Simulation summary

PBEsol run on NbAu₃ in P4/mmm finished: electronic DOS in a window of about ±0.4 eV centered on the Fermi energy = 0.540 states/eV per atom
PBEsol run on MgRhIn2 in Cmcm, (001) surface, 8.4 Å film finished: surface energy γ = 1.10 J/m2
PET-MAD-S 1.6 (machine-learned potential) run on Ca₂MgMoO₆ in Fm3̄m finished: bulk modulus K = 144 GPa
PBEsol run on Nb₅S₂ in I4/mmm, neutral Oᵢ, supercell of 35 atoms finished: electronic DOS in a window of about ±0.4 eV centered on the Fermi energy = 0.651 states/eV per atom
HISS run on MgGaNO(100) slab in Pca2₁, film 11.2 angstroms in thickness finished: computed band-gap energy = 3.55 eV
PBEsol run on Sr₂LaTaO₆ in P2₁/c, Ba_La, 1 out of 4 finished: computed widest band gap in the vicinity of the Fermi level = 3.770 eV, computed energy gap between occupied and unoccupied states = 0.000 eV
PBEsol run on Ta4CdRh11 in Ama2, far pair (remark: doubtful) finished: E_int of the pair (< 0 for attraction) = 0.051 eV
PBEsol run on KHoS2 in R-3m (remark: not the ground state) finished: length of lattice vector a = 3.989 angstrom, unit cell dimension c = 21.65 angstrom, mass per unit volume = 4.478 g cm⁻³, average distance from each atom to its closest neighbor = 2.831 angstrom, shortest nearest-neighbor distance = 2.722 angstrom; vs expt.: a = 4.009, c = 21.8 Å (α-NaFeO2 type)
HSE06 run on Ca₂Pd₂Bi(010) slab in C2/c, film 8.5 angstroms in thickness finished: computed band-gap energy = 0.00 eV
r2SCAN run on Ga₄Al₂PSb₅ in R3 finished: electron effective mass m* = 0.05 mₑ
r2SCAN+SOC run on Sn₇SiGe₈ in P1, P_Ge (site 2 of 8), 1 out of 16 finished: computed energy gap between occupied and unoccupied states = 0.000 eV
BEEF-vdW run on Ni₂AuAgSn₄ in C2/m finished: volume per atom = 20.9 A^3/atom
PBEsol run on IrAlO₄(100) slab in Cmmm, film 9.3 angstroms in thickness finished: surface energy γ = 2.51 J/m2
HSE06 run on Pd₂AgZn₆(101̄0) slab in P6̄2m, film 12.8 angstroms in thickness finished: workfunction = 4.56 eV
HSE06 run on Cd₂Hg₃STe₄ in Cm, neutral V_Cd (next to 3 S and 1 Te), supercell of 30 atoms finished: computed widest band gap in the vicinity of the Fermi level = 0.650 eV, computed energy gap between occupied and unoccupied states = 0.000 eV
GAM run on Hf₅RhSb₂ in I4/mcm (remark: doubtful: it includes the strain energy of another functional's geometry) finished: formation energy = -0.44 eV per atom